Simulation summary

gaseous SiMe2Ph, name: dimethyl(phenyl)silicon
functional: binary-encounter-Bethe (BEB) theory on Hartree-Fock orbitals with an ωB97M-V threshold
remark: not checked against measurements
σ_ion (total, electron impact, 50 eV): 20.7 Å²
σ_ion (total, electron impact, 70 eV): 21.7 Å²
σ_ion (total, electron impact, 100 eV): 20.9 Å²
σ_ion (total, electron impact, 200 eV): 16.3 Å²
σ_ion (total, electron impact, 500 eV): 9.43 Å²
σ_ion (total, electron impact, 1000 eV): 5.68 Å²

gaseous Rh(EtCp)(C2H4), name: (ethylcyclopentadienyl)(ethylene)rhodium
functional: binary-encounter-Bethe (BEB) theory on Hartree-Fock orbitals with an ωB97M-V threshold
remark: not checked against measurements; Hartree-Fock's electronic state may differ from DFT's
σ_ion (total, electron impact, 50 eV): 25.5 Å²
σ_ion (total, electron impact, 70 eV): 27.0 Å²
σ_ion (total, electron impact, 100 eV): 26.4 Å²
σ_ion (total, electron impact, 200 eV): 21.1 Å²
σ_ion (total, electron impact, 500 eV): 12.5 Å²
σ_ion (total, electron impact, 1000 eV): 7.58 Å²

gaseous ZnH, name: zinc monohydride
functional: binary-encounter-Bethe (BEB) theory on Hartree-Fock orbitals with an ωB97M-V threshold
remark: not checked against measurements
σ_ion (total, electron impact, 50 eV): 3.86 Å²
σ_ion (total, electron impact, 70 eV): 3.88 Å²
σ_ion (total, electron impact, 100 eV): 3.69 Å²
σ_ion (total, electron impact, 200 eV): 3.03 Å²
σ_ion (total, electron impact, 500 eV): 2.00 Å²
σ_ion (total, electron impact, 1000 eV): 1.31 Å²

gaseous CaS, name: calcium monosulfide
functional: binary-encounter-Bethe (BEB) theory on Hartree-Fock orbitals with an ωB97M-V threshold
remark: not checked against measurements
σ_ion (total, electron impact, 50 eV): 12.8 Å²
σ_ion (total, electron impact, 70 eV): 11.7 Å²
σ_ion (total, electron impact, 100 eV): 10.2 Å²
σ_ion (total, electron impact, 200 eV): 6.89 Å²
σ_ion (total, electron impact, 500 eV): 3.60 Å²
σ_ion (total, electron impact, 1000 eV): 2.07 Å²

gaseous TaH, name: tantalum monohydride
functional: binary-encounter-Bethe (BEB) theory on Hartree-Fock orbitals with an ωB97M-V threshold
remark: not checked against measurements; its ionization threshold is unsure; Hartree-Fock's electronic state may differ from DFT's; a ground state's spin is unsure
σ_ion (total, electron impact, 50 eV): 6.77 Å²
σ_ion (total, electron impact, 70 eV): 6.56 Å²
σ_ion (total, electron impact, 100 eV): 5.99 Å²
σ_ion (total, electron impact, 200 eV): 4.43 Å²
σ_ion (total, electron impact, 500 eV): 2.49 Å²
σ_ion (total, electron impact, 1000 eV): 1.49 Å²

gaseous V(OMe)2, name: dimethoxovanadium
functional: binary-encounter-Bethe (BEB) theory on Hartree-Fock orbitals with an ωB97M-V threshold
remark: not checked against measurements; Hartree-Fock's electronic state may differ from DFT's
σ_ion (total, electron impact, 50 eV): 11.1 Å²
σ_ion (total, electron impact, 70 eV): 12.1 Å²
σ_ion (total, electron impact, 100 eV): 12.2 Å²
σ_ion (total, electron impact, 200 eV): 10.2 Å²
σ_ion (total, electron impact, 500 eV): 6.29 Å²
σ_ion (total, electron impact, 1000 eV): 3.89 Å²

gaseous LuCl2, name: lutetium dichloride
functional: binary-encounter-Bethe (BEB) theory on Hartree-Fock orbitals with an ωB97M-V threshold
remark: not checked against measurements; Hartree-Fock's electronic state may differ from DFT's
σ_ion (total, electron impact, 50 eV): 10.1 Å²
σ_ion (total, electron impact, 70 eV): 10.5 Å²
σ_ion (total, electron impact, 100 eV): 10.1 Å²
σ_ion (total, electron impact, 200 eV): 8.03 Å²
σ_ion (total, electron impact, 500 eV): 4.94 Å²
σ_ion (total, electron impact, 1000 eV): 3.16 Å²

gaseous TiCl, name: titanium monochloride
functional: binary-encounter-Bethe (BEB) theory on Hartree-Fock orbitals with an ωB97M-V threshold
remark: not checked against measurements; Hartree-Fock's electronic state may differ from DFT's
σ_ion (total, electron impact, 50 eV): 7.50 Å²
σ_ion (total, electron impact, 70 eV): 7.57 Å²
σ_ion (total, electron impact, 100 eV): 7.16 Å²
σ_ion (total, electron impact, 200 eV): 5.54 Å²
σ_ion (total, electron impact, 500 eV): 3.23 Å²
σ_ion (total, electron impact, 1000 eV): 1.95 Å²

gaseous HfCp(NMe2), name: (cyclopentadienyl)(dimethylamido)hafnium
functional: binary-encounter-Bethe (BEB) theory on Hartree-Fock orbitals with an ωB97M-V threshold
remark: not checked against measurements; Hartree-Fock's electronic state may differ from DFT's; spin-contaminated
σ_ion (total, electron impact, 50 eV): 23.6 Å²
σ_ion (total, electron impact, 70 eV): 24.5 Å²
σ_ion (total, electron impact, 100 eV): 23.5 Å²
σ_ion (total, electron impact, 200 eV): 18.3 Å²
σ_ion (total, electron impact, 500 eV): 10.6 Å²
σ_ion (total, electron impact, 1000 eV): 6.43 Å²

gaseous Co(C2H4), name: (ethylene)cobalt
functional: binary-encounter-Bethe (BEB) theory on Hartree-Fock orbitals with an ωB97M-V threshold
remark: not checked against measurements; its ionization threshold is unsure; Hartree-Fock's electronic state may differ from DFT's; a ground state's spin is unsure; spin-contaminated
σ_ion (total, electron impact, 50 eV): 8.73 Å²
σ_ion (total, electron impact, 70 eV): 8.97 Å²
σ_ion (total, electron impact, 100 eV): 8.64 Å²
σ_ion (total, electron impact, 200 eV): 6.99 Å²
σ_ion (total, electron impact, 500 eV): 4.30 Å²
σ_ion (total, electron impact, 1000 eV): 2.69 Å²

gaseous Al(Me-amd), name: (N,N'-dimethylacetamidinato)aluminium
functional: binary-encounter-Bethe (BEB) theory on Hartree-Fock orbitals with an ωB97M-V threshold
remark: not checked against measurements
σ_ion (total, electron impact, 50 eV): 16.7 Å²
σ_ion (total, electron impact, 70 eV): 17.3 Å²
σ_ion (total, electron impact, 100 eV): 16.6 Å²
σ_ion (total, electron impact, 200 eV): 13.0 Å²
σ_ion (total, electron impact, 500 eV): 7.54 Å²
σ_ion (total, electron impact, 1000 eV): 4.55 Å²

gaseous Nb(OEt)3, name: triethoxoniobium
functional: binary-encounter-Bethe (BEB) theory on Hartree-Fock orbitals with an ωB97M-V threshold
remark: not checked against measurements; Hartree-Fock's electronic state may differ from DFT's
σ_ion (total, electron impact, 50 eV): 24.0 Å²
σ_ion (total, electron impact, 70 eV): 25.7 Å²
σ_ion (total, electron impact, 100 eV): 25.4 Å²
σ_ion (total, electron impact, 200 eV): 20.6 Å²
σ_ion (total, electron impact, 500 eV): 12.3 Å²
σ_ion (total, electron impact, 1000 eV): 7.50 Å²